Simulation summary

DFT-HSE06 predicts that ordered Mg0.5Cd0.25Zn0.25Se (space group I-42m) has a mean atomic volume of 26.1 Å3/atom.
DFT-HSE06 predicts that Tb2C2Te (space group C2/c) has a mean atomic volume of 20.2 Å3/atom.
r2SCAN+rVV10 predicts that ZnSn2Sb3 (space group P-4m2) has a mean atomic volume of 25.9 Å3/atom.
DFT-r2SCAN gives Sr3Mg3Hg8 (space group Immm) a mean atomic volume of 26.0 Å3/atom.
DFT-r2SCAN gives aluminum vanadate (space group P3121) a mean atomic volume of 15.5 Å3/atom.
r2SCAN+rVV10 gives Mn5Ge3 (space group P63/mcm) a mean atomic volume of 13.8 Å3/atom.
r2SCAN+rVV10 predicts that Cs2CdGeTe4 (space group I-42m) has a mean atomic volume of 37.8 Å3/atom.
HSEsol gives dicalcium uranate (space group P21/c) a mean atomic volume of 14.2 Å3/atom.